| compound | system | functional | remark | perpendicular electronic 2D polarizability α2D/ε_0 (slope of potential step vs. external field) [angstrom] |
|---|---|---|---|---|
| 0°-aligned WSe2/WSe2 bilayer (bottom layer AbA, top layer BcB) | notation starts at the bottom, capitals mark anions, subject to a perpendicular field D/ε0, positive when directed upward, structure kept fixed | HSE06 on r2SCAN+rVV10 geometries | not checked against measurements | 11.00 |